Calculated properties

1. SrAlO2F [P1]: r²SCAN energy of formation -3.5 eV per atom
2. In2GeS5 [Fddd]: r2SCAN+rVV10 energy of formation -0.6 eV per atom
3. Ag4PtSe3 [P-1]: r2SCAN+rVV10 energy of formation -0.2 eV per atom
4. NO2 (nitrogen(IV) oxide) [P-1]: rev-vdW-DF2 energy of formation -0.2 eV per atom
5. Ge3O5 [Pmmn]: r²SCAN energy of formation -1.5 eV per atom
6. MgB2C3 [C2/c]: r²SCAN energy of formation -0.2 eV per atom
7. LaBiPdS5 [P2_1]: r2SCAN+rVV10 energy of formation -1.0 eV per atom
8. Be4Si3CN8 [P1]: r²SCAN energy of formation -1.1 eV per atom